formula	symmetry	case	functional	remark	result
delafossite AgAlO2	R-3m, no. 166	[0001]–[11-20] shear strain: +4.5%	BLYP	-	orientationally averaged electronic relative permittivity εr,∞ 5.603; mean long-wavelength refractive index 2.367
Rb2SnCl4Br2	I4/mmm	-	GGA-PBEsol	-	orientationally averaged electronic relative permittivity εr,∞ 3.159; mean long-wavelength refractive index 1.777
tetragonal MgCuAgHfTe4	I-4, no. 82	-	GGA-PBEsol	doubtful	orientationally averaged electronic relative permittivity εr,∞ 9.355; mean long-wavelength refractive index 3.059
GaBP2	P3m1	-	GGA-PBEsol	doubtful	orientationally averaged electronic relative permittivity εr,∞ 10.50; κl,avg (300 K) 54.97 W m⁻¹ K⁻¹; κL (⊥ c, 300 K) 57.87 W m⁻¹ K⁻¹; lattice thermal conductivity κL along c at 300 K 49.16 W m⁻¹ K⁻¹; isotopically pure lattice thermal conductivity κ_pure at 300 K, averaged over x, y and z 58.74 W m⁻¹ K⁻¹; mean long-wavelength refractive index 3.240
orthorhombic CdZn2Se3	Imm2, no. 44	-	GGA-PBEsol	doubtful	orientationally averaged electronic relative permittivity εr,∞ 7.685; mean long-wavelength refractive index 2.772
monoclinic Ba4RhAsCl2	P2/m, no. 10	-	EV93	-	orientationally averaged electronic relative permittivity εr,∞ 6.399; mean long-wavelength refractive index 2.530
rhombohedral CsK2Ag3Sb2	R-3m, no. 166	cell parameters taken from RbK2Ag3Sb2	GGA-PBEsol	doubtful	orientationally averaged electronic relative permittivity εr,∞ 9.460; mean long-wavelength refractive index 3.076
orthorhombic Ca2SnTe3	Immm, no. 71	uniaxial strain ∥ [010]: +1%	GGA-PBEsol	doubtful	orientationally averaged electronic relative permittivity εr,∞ 12.21; mean long-wavelength refractive index 3.494
monoclinic Rb6H4IBr	C2/m, no. 12	-	HLE16	-	orientationally averaged electronic relative permittivity εr,∞ 2.261; mean long-wavelength refractive index 1.504
orthorhombic Mg3MoP4	Pmn2_1, no. 31	-	GGA-PBEsol	doubtful	orientationally averaged electronic relative permittivity εr,∞ 12.41; mean long-wavelength refractive index 3.523
orthorhombic SrPdH4	Immm, no. 71	-	r2SCAN meta-GGA	-	orientationally averaged electronic relative permittivity εr,∞ 4.928; mean long-wavelength refractive index 2.220
tetragonal RbKNa2S2	P4mm, no. 99	-	r2SCAN+D3(BJ)-ATM	-	orientationally averaged electronic relative permittivity εr,∞ 3.284; mean long-wavelength refractive index 1.812; double refraction (ne − no) 0.007
orthorhombic Cs2RbKH4	Cmmm, no. 65	-	r2SCAN meta-GGA	-	orientationally averaged electronic relative permittivity εr,∞ 2.749; mean long-wavelength refractive index 1.658
rhombohedral Ag3AuTeSe	R3, no. 146	-	HLE16	doubtful	orientationally averaged electronic relative permittivity εr,∞ 7.827; mean long-wavelength refractive index 2.798
monoclinic Mg2Zn2S2SeTe	Pm, no. 6	-	r2SCAN meta-GGA	-	orientationally averaged electronic relative permittivity εr,∞ 5.157; mean long-wavelength refractive index 2.271
orthorhombic Cs2Pd2PtSe4	Fmmm, no. 69	(010) plane strained biaxially by -1.5%	GGA-PBEsol	doubtful	orientationally averaged electronic relative permittivity εr,∞ 7.418; mean long-wavelength refractive index 2.724
orthorhombic CsBeCl3	Cmc2_1, no. 36	-	r2SCAN meta-GGA	-	orientationally averaged electronic relative permittivity εr,∞ 2.482; mean long-wavelength refractive index 1.575
tetragonal BeAu2Br4	I-42m, no. 121	-	GGA-PBEsol	doubtful	orientationally averaged electronic relative permittivity εr,∞ 5.441; mean long-wavelength refractive index 2.333
rhombohedral NaYIn2Cl6	R3, no. 146	cell parameters taken from NaScIn2Cl6	EV93	-	orientationally averaged electronic relative permittivity εr,∞ 3.447; mean long-wavelength refractive index 1.857; double refraction (ne − no) -0.030
monoclinic Sr2TaNbF14	Pm, no. 6	-	r2SCAN+D3(BJ)-ATM	-	orientationally averaged electronic relative permittivity εr,∞ 2.446; mean long-wavelength refractive index 1.564
CsRbHfCl2I4	Cm	-	r2SCAN+D3(BJ)	-	orientationally averaged electronic relative permittivity εr,∞ 3.630; mean long-wavelength refractive index 1.905
rhombohedral BaLa2SnO6	R3, no. 146	-	r2SCAN+D3(BJ)	-	orientationally averaged electronic relative permittivity εr,∞ 4.023; mean long-wavelength refractive index 2.006; double refraction (ne − no) -0.070
CsBaIrH6	F-43m	-	DFT-LDA	-	orientationally averaged electronic relative permittivity εr,∞ 3.697; mean long-wavelength refractive index 1.923; double refraction (ne − no) 0.000
K2LiScI5Br	Cm	-	GGA-PBEsol	-	orientationally averaged electronic relative permittivity εr,∞ 4.328; mean long-wavelength refractive index 2.080
monoclinic Na3In3Se4S2	C2/m, no. 12	-	GGA-PBEsol	-	orientationally averaged electronic relative permittivity εr,∞ 7.125; mean long-wavelength refractive index 2.669
monoclinic AcInTe2	P2_1/m, no. 11	-	GGA-PBEsol	-	orientationally averaged electronic relative permittivity εr,∞ 14.52; mean long-wavelength refractive index 3.810
Ca2Ta2O7	C2/m	-	GGA-PBEsol	-	orientationally averaged electronic relative permittivity εr,∞ 3.433; mean long-wavelength refractive index 1.853
trigonal SnC	P3m1, no. 156	-	GGA-PBEsol	doubtful	orientationally averaged electronic relative permittivity εr,∞ 10.08; mean long-wavelength refractive index 3.175
Mg6SSe2Te3	Pm	-	GGA-PBEsol	-	orientationally averaged electronic relative permittivity εr,∞ 5.232; mean long-wavelength refractive index 2.287
monoclinic K2ThSnSe4	P2/m, no. 10	-	r2SCAN meta-GGA	-	orientationally averaged electronic relative permittivity εr,∞ 6.081; mean long-wavelength refractive index 2.466
orthorhombic TlIn4I2Br3	Imm2, no. 44	-	GGA-PBEsol	doubtful	orientationally averaged electronic relative permittivity εr,∞ 7.609; mean long-wavelength refractive index 2.759
triclinic HgGaAlTe3Se	P1, no. 1	-	r2SCAN meta-GGA	doubtful	orientationally averaged electronic relative permittivity εr,∞ 8.667; mean long-wavelength refractive index 2.944